DFT results

According to DFT (r2SCAN), Sn3In3Cd2O12 (space group R3) has a magnetic moment per atom of 0.00 μB per atom.
According to r2SCAN+rVV10, a film of perovskite CaSnO3(001) on cubic ZnSe(110) has an ideal work of separation (W_sep) of 1.20 J m-2, a shortest nearest-neighbor distance across the interface of 1.98 Å and an interface dipole of -0.810 eV.
According to DFT (r2SCAN), MnZnO2 (space group Pmc21) has a compression modulus of 131 GPa.
At the r2SCAN+rVV10 level, Pm-3m PrMg(100) on Fm-3m SrO(100) shows a shortest nearest-neighbor distance across the interface of 2.06 Å and an interface dipole of 2.60 eV.